{"compound": "dissociation of ZnH(SH)⁺ into ZnH⁺ and SH in the gas phase", "method": "ωB97M-V//ωB97X-D3(BJ)", "remark": "not checked against measurements", "D(0 K) [eV]": 1.92}
{"compound": "C2F5I⁻(g) → C2F5⁻(g) + I(g)", "system": "parent molecule: pentafluoroiodoethane", "method": "ωB97M-V//ωB97X-D3(BJ)", "remark": "not checked against measurements", "D(0 K) [eV]": 1.63}